Simulation summary

When SiGe (F-43m) with Ga on 1.56% of the Si sites (3.7×10²⁰ cm⁻³) (ordered alloy, periodic array of neutral dopants, at the undoped r2SCAN lattice, no spin-orbit coupling) is calculated with TASK on r2SCAN geometries (remark: not checked against measurements), the VBM position above EF in the charged, jellium-compensated undoped cell with the same hole count is 0.213 eV.